First-principles data

Q: What does HSE06 on r2SCAN geometries give for an O atom (bonded to 2 Ga and 1 Zn; 3.90 Å from the defect) at interstitial H (charge +1; as a hydroxyl; nearest metals Ga at 2.4 Å, Zn at 2.5 Å, In at 2.7 Å, Ga at 2.8 Å and In at 3.1 Å) in amorphous-phase InGaZnO4 (remark: such values missed their lab check; a learned potential made the glass)?
A: The ¹⁷O quadrupolar coupling constant C_Q is 5.40 MHz.